Calculated properties

Ga2Y4O (space group I4/mmm) by r2SCAN meta-GGA => avg. imaginary dielectric constant from band-to-band transitions (800–2500 nm) 31.1, mean absorption cross section per unit volume of a small sphere in water at wavelengths from 700 to 1350 nm 5.6 μm² per μm³, mean absorption cross section per unit volume of a small sphere in water at wavelengths from 400 to 700 nm 22.2 μm² per μm³